* Ru(0001)-(2×2) with 0.25 ML of O in hcp sites, B atom (bonded to 3 H, and to 3 Ru of the surface) of intact adsorbed BH3, coverage 0.99 per nm²: r²SCAN+rVV10 (remark: at best metastable, as a reacted form is lower) min. B-H bond distance 1.20 angstrom, longest B–H bond length 1.36 angstrom, shortest B–Ru bond length to the surface 2.17 angstrom, length of the longest bond from boron to surface ruthenium 2.24 angstrom, height above the topmost non-hydrogen atom of the adsorbate-free surface 0.5 angstrom
* ZrN (Fm3̄m, #225), vacancy-mediated migration of Mn, on N's site, paired with a vacancy of N, rich limits set by the pure elements or spontaneous vacancies, ignoring other compounds: PBEsol on r²SCAN geometries (remark: the same calculation in r2SCAN missed its lab check; diffusion in real samples may be far faster) diffusion activation energy at the equilibrium vacancy concentration under Zr-rich conditions 2.37 eV, diffusion activation energy at the equilibrium vacancy concentration under N-rich conditions 5.34 eV
* amorphous multicomponent oxide with In, Ga and Zn cations in a mole ratio of 4:2:3, O atom (bonded to 1 In and 2 Zn at 1.89 to 2.04 Å), defect-free, quenched sample 2: HSE06 on r²SCAN geometries (remark: such values missed their lab check; a learned potential made the glass) C_Q (e²qQ/h) of ¹⁷O 4.11 MHz
* amorphous Al₂O₃ with 7.2 OH/nm², reaction O-H* + SiMe3(NMe2) → O-SiMe3* + HNMe2 (SiMe3(NMe2) = (dimethylamino)trimethylsilane), 1.11 nm² cell, gas at 10 Pa: transition-state theory on HSE06-D3(BJ)//r²SCAN+rVV10 (remark: r2SCAN+rVV10 missed its lab check on sticking probabilities; a higher saddle may lie on the way; one patch of a glass that a learned potential made; the saddle may be that of another motion; the slab has a lower form) log10 of the net rate per site in s⁻¹ at 150 °C, for this reaction in the absence of competing ones -0.2, log10 of the net rate per site in s⁻¹ at 250 °C, for this reaction in the absence of competing ones -0.7, log10 of the net rate per site in s⁻¹ at 350 °C, for this reaction in the absence of competing ones -1.1, log10 of the net rate per site in s⁻¹ at 450 °C, for this reaction in the absence of competing ones -1.3